First-principles data

Fe2NiSi6 (Cmmm) was studied in r2SCAN meta-GGA, where its V/N equals 12.6 Å³/atom.
Within HSEsol, Cs2KSbBr6 (Fm-3m) is found to have a ΔH_f of -1.43 eV/atom.
LaIr3 (R-3m) was studied in r2SCAN meta-GGA, where its ΔH_f equals -0.58 eV/atom.
Within an optimally tuned hybrid (PBE-based, with a spin-orbit correction), Ba3TiS5 (I4/mcm) is found to have an offset of the lowest direct gap above the band gap, calculated with the optimally tuned hybrid of 0.00 eV.
Sc2OsB2 (P4/mbm) was studied in DFT (PBE), where its total magnetic moment per atom equals 0.00 μ_B/atom.
Cs2Ba3I8 (C2) was studied in r²SCAN+rVV10, where its total magnetic moment per atom equals 0.00 μ_B/atom.
Within r2SCAN meta-GGA, CaMn2Sb2 (I41md) is found to have a volumetric mass density of 4.97 g/cm3, an energy relative to the most stable decomposition products of 41 meV/atom and an E_coh per atom of 3.33 eV/atom.
Sr4HfN4 (P-1) was studied in DFT (PBE), where its calculated direct gap E_g^dir equals 0.95 eV.
NbGaSi (C2/c) was studied in r2SCAN meta-GGA, where its modulus of rigidity (G) equals 108 GPa and its Young's modulus of elasticity equals 264 GPa.
Li2TiSiO5 (P-1) was studied in r2SCAN meta-GGA, where its bulk modulus B equals 116 GPa.
Within DFT (PBE), Ti2CrH6 (P-3m1) is found to have a site magnetic moment (max.) of 1.22 Bohr magnetons, a magnetic polarization J of 0.00 T, an abs((N_↑ − N_↓)/(N_↑ + N_↓)) at E_F of 0.0 % and a min(E_non-FM) − E_FM of -48 meV per magnetic atom.
Within r²SCAN+rVV10, MnS (R-3m) is found to have a total magnetic moment per atom of 0.00 μ_B/atom.
Within r2SCAN meta-GGA, AcNiF7 (P21) is found to have an energy cost of F2 loss of 1.22 eV per molecule and a first-step weight loss due to F2 release of 4.5 %.
Within r²SCAN+U, VWO4 (I41md) is found to have a ΔH_f of -2.31 eV/atom.
Within HSE06 hybrid DFT, Ag2SeO4 (Fddd) is found to have a total magnetic moment per atom of 0.00 μ_B/atom.
Within DFT (PBEsol), K2BaP6 (P6/mcc) is found to have a calculated E_gap of 1.11 eV.